{"formula": "vacancy-compensated Co-doped Pca2₁ ZrO2, Co on 6.25% of cation sites and vacancies on 3.12% of O sites", "case": "0 GPa, Zr30Co2O62 quasirandom supercell, single configuration", "xc": "r2SCAN+rVV10", "Z*(Co), mean [e]": 2.29, "Z*(Zr), mean [e]": 5.33, "Z*(O), mean [e]": -2.66}
{"formula": "antipolar orthorhombic (Pbca) ZrO2 doped with 6.25 cat.% Gd, charge-compensated by oxygen vacancies on 1.56% of the O sites", "case": "0 GPa, Zr30Gd2O63 quasirandom supercell, single configuration", "xc": "r2SCAN+rVV10", "remark": "not checked against measurements", "ΔE relative to the polar Pca2_1 phase [meV per formula unit]": -8.2}